formula	case	method	remark	stable charge state q for E_F = E_V (Ge) [e]	defect charge state with the Fermi level at the Ge conduction band edge [e]
H interstitial close to the Ge(001)/Al₂O₃ interface	3.9 Å into the Ge from interface 1, the upper (001) face of Ge against Al2O3, bonded to 2 Ge at charge +1, bonded to 1 Ge at charge -1	DFT-r2SCAN	one site in one model; shallow levels aren't counted	1	-1
H interstitial close to the Ge(001)/HfO₂ interface	0.2 Å into the amorphous HfO2 from interface 1, the upper (001) face of Ge against HfO2, bonded to 1 O at charge +1, bonded to 1 O at charge -1	DFT-HSE06	one site in one model; shallow levels aren't counted; includes a wider rearrangement of the stack; the H stays a proton, with its electrons on the stack's own atoms; its depth differs with its charge	1	-1